With DFT-r2SCAN, we obtain for Y2ZrAs3 (I4/mmm) a V_zz(Y) of 1.83 ×10²¹ V/m², an EFG asymmetry (Y) of 0.00, a V_zz(Zr) of -5.14 ×10²¹ V/m², an EFG asymmetry (Zr) of 0.00, an absolute value of the nuclear quadrupole coupling constant of zirconium of 21.9 MHz and a highest Zr NQR frequency of 6.56 MHz.
With DFT-r2SCAN, we obtain for Mg2Ir2B (Immm) a position of the reflectivity dip of 440 nm and a reflectivity at the dip wavelength of 30 %.